r2SCAN+rVV10 predicts that stannous chlorophosphate (P2₁) has an average potential for lithium uptake down to 1.5 V of 2.52 V, a capacity for lithium uptake on discharge to 1.5 V of 291 mAh/g, a ΔV/V_0 after Li uptake to a lower cutoff of 1.5 V of 24 % and a theoretical Sn redox share of the capacity, assuming full reduction of 100 %.

r2SCAN+U predicts that Co2As2O7 (C2) has an average potential for lithium uptake down to 1.5 V of 2.75 V, a capacity for lithium uptake on discharge to 1.5 V of 371 mAh/g, a ΔV/V_0 after Li uptake to a lower cutoff of 1.5 V of 32 % and a theoretical Co redox share of the capacity, assuming full reduction of 76 %.

DFT-r2SCAN predicts that FePO4 (C2221) has an average potential for lithium uptake down to 1.5 V of 2.68 V, a capacity for lithium uptake on discharge to 1.5 V of 533 mAh/g, a ΔV/V_0 after Li uptake to a lower cutoff of 1.5 V of -5 % and a theoretical Fe redox share of the capacity, assuming full reduction of 100 %.